First-principles data

Within r2SCAN, skutterudite iridium triarsenide (600 K) is found to have a frequency below which heat is carried (50%) of 55 cm-1 and a frequency below which heat is carried (90%) of 120 cm-1.
NZP-type calcium titanium phosphate (300 K) was studied in r2SCAN, where its frequency below which heat is carried (90%) equals 321 cm-1.
Within r2SCAN, Zn4P6N12Se (No. 217) (300 K) is found to have a frequency below which heat is carried (50%) of 59 cm-1 and a frequency below which heat is carried (90%) of 158 cm-1.
Ba2Sc2(B2O5)(BO3)2 (C2/c) (at 300 K) was studied in r2SCAN, where its frequency below which heat is carried (90%) equals 271 cm-1.
Na2Si2O5 (Pbcn) (at 300 K) was studied in r2SCAN, where its frequency below which heat is carried (50%) equals 72 cm-1.
NbP4O12 (No. 15) (600 K) was studied in r2SCAN, where its frequency below which heat is carried (50%) equals 56 cm-1 and its frequency below which heat is carried (90%) equals 950 cm-1.
KNaTeO3·3H2O (No. 159) (300 K) was studied in r2SCAN, where its frequency below which heat is carried (90%) equals 116 cm-1.
lanthanum hypophosphite (No. 2) (300 K) was studied in r2SCAN, where its frequency below which heat is carried (90%) equals 102 cm-1.
K2Al2Sb2O7 (No. 164) (300 K) was studied in r2SCAN, where its frequency below which heat is carried (90%) equals 177 cm-1.
Within r2SCAN, KNaAl2O(AsO4)2 (Pnma) (at 300 K) is found to have a frequency below which heat is carried (50%) of 246 cm-1.
Sr2CoTaO6 (Fm-3m) (at 600 K) was studied in r²SCAN+U, where its frequency below which heat is carried (50%) equals 133 cm-1 and its frequency below which heat is carried (90%) equals 387 cm-1.
P2O5 (Fdd2) (at 600 K) was studied in r2SCAN, where its frequency below which heat is carried (50%) equals 140 cm-1 and its frequency below which heat is carried (90%) equals 496 cm-1.
Pt(NO3)2 (P21/c) (at 300 K) was studied in r²SCAN+rVV10, where its frequency below which heat is carried (90%) equals 112 cm-1.
Ge3Sb4O12 (No. 220) (300 K) was studied in r2SCAN, where its frequency below which heat is carried (50%) equals 34 cm-1 and its frequency below which heat is carried (90%) equals 101 cm-1.
Within r2SCAN, Zn4P6N12S (No. 217) (600 K) is found to have a frequency below which heat is carried (50%) of 65 cm-1 and a frequency below which heat is carried (90%) of 212 cm-1.
Mg3P2 (Ia-3) (at 300 K) was studied in r2SCAN, where its frequency below which heat is carried (50%) equals 56 cm-1 and its frequency below which heat is carried (90%) equals 133 cm-1.